Simulation summary

| Compound | Symmetry | Case | Method | Remark | Result |
|---|---|---|---|---|---|
| ordered Ta0.5Nb0.5MoC | P3m1, #156 | neutral carbon monovacancy (next to 3 Mo and 3 Ta), 24-atom host supercell | LDA | - | electronic DOS in a window of about ±0.4 eV centered on the Fermi energy 0.559 states/eV per atom |
| AgHg2AlS4 | I-42m | Pb substituting for Ag, 1 in 5 | SCAN | doubtful: it includes the strain energy of another functional's geometry | substitution energy 0.7 eV |
| MgSc2Fe | P4/mmm, #123 | (110) surface, 4.4 Å thick layer | MS1 | - | net spin moment 0.3 μB/atom |
| VCoSi | Pnma | (001) surface, 13.5 Å film | PBEsol | - | workfunction 4.4 eV |
| In2B5N7 | Cm | Al substituting for B (site 4 of 5), 1 in 15 | GW (G0W0 from r2SCAN) | - | computed largest energy gap near the Fermi level 1.581 eV; computed E_gap (HOMO-LUMO) 1.581 eV |
| ordered NbW0.8Mo0.2 | P4/mmm, #123 | (110) surface, 6.8 Å thick layer | HSE06 | - | computed energy band gap 0.0 eV |
| LaPd2F8 | C2/m | Rh substituting for Pd, 1 in 6 | r2SCAN | - | M_tot per cell 0.000 μ_B; maximum atom-resolved spin moment 0.413 μ_B |
| Cr4Rh4Ni5 | I4/m, #87 | (110) surface, 19.4 Å thick layer | PBEsol | doubtful | net spin moment 0.1 μB/atom |
| CsCaSbCl6 | P312, #149 | (11-20) surface, 14.0 Å thick layer | HSE12 | - | conduction band minimum below the vacuum level 2.9 eV |
| BaBOF3 | P21/c, #14 | germanium-on-boron substitution, sublattice concentration 1/8 | HSE06 | - | computed largest energy gap near the Fermi level 2.877 eV; computed E_gap (HOMO-LUMO) 2.417 eV; M_tot per cell 1 μ_B; maximum atom-resolved spin moment 0.168 μ_B |
| La2Pd2Pb | P4/mbm, #127 | nickel-on-palladium substitution, sublattice concentration 1/12 | r2SCAN | - | substitution energy 1.2 eV |
| In6NPAs4 | C2 | neutral In vacancy (site 2 of 3), 36-atom cell | r2SCAN | - | computed E_gap (HOMO-LUMO) 0.000 eV |
| perovskite calcium titanate | Pnma, #62 | bismuth-on-calcium substitution, 25% Bi doping | r2SCAN | - | a-axis length 5.497 Å; b-axis length 7.685 Å; cell length c 5.395 Å; ⟨d⟩ from the doped site to its 8 NNs 2.504 Å; volumetric strain based on volume per atom 2.280 % |
| Cs2SrSn2S4 | C2/m, #12 | - | PET-OMat-S (machine-learned potential) | - | formation energy from the elements -1.1 eV/atom |
| Ca5Au4In | P4/mmm, #123 | platinum-on-gold substitution (site 2 of 2), sublattice concentration 1/16 | LDA | doubtful: it includes the strain energy of another functional's geometry | substitution energy -0.1 eV |
| La3GaO | Pm-3m, #221 | boron-on-oxygen substitution, sublattice concentration 1/8 | r2SCAN | - | electronic DOS in a window of about ±0.4 eV centered on the Fermi energy 0.608 states/eV per atom |
| ZrSn2S3Se3 | P3m1, #156 | chlorine-on-sulfur substitution (site 3 of 3), sublattice concentration 1/12 | rVV10 | - | computed E_gap (HOMO-LUMO) 0.000 eV |
| Mo2VReTe8 | Imm2 | neutral Te vacancy (site 4 of 4), 24-atom cell, from the pure elements | PET-OMat-S (machine-learned potential) | doubtful: it includes the strain energy of another functional's geometry | formation enthalpy 1.4 eV |
| Zr4Zn3Al | P4/mmm, #123 | - | r2SCAN | - | volume per atom 19 A^3/atom |
| stishovite (SiO2) | P42/mnm | Cd substituting for Si, 1 in 16 | PBEsol | - | substitution energy 10.4 eV |
| W2RuCuAl4 | Pmm2, #25 | neutral aluminum monovacancy (next to 6 Al, 2 Ru and 4 W), 32-atom host supercell | LDA | - | electronic DOS in a window of about ±0.4 eV centered on the Fermi energy 0.518 states/eV per atom |
| CaSnO3 | R-3 | Mg substituting for Ca, 1 in 14 | r2SCAN | - | a-axis length 5.489 Å; cell length c 15.21 Å; ⟨d⟩ from the doped site to its 6 NNs 2.244 Å; volumetric strain based on volume per atom -1.083 % |
| LiFeHf2O6 | R3, #146 | - | PBEsol | doubtful: two programs disagree under PBEsol | formation energy from the elements -2.6 eV/atom |
| Ga4BAs3Sb2 | R3m, #160 | (11-20) surface, 8.0 Å thick layer | vdW-DF3-opt2 | - | VBM depth below vacuum 5.0 eV |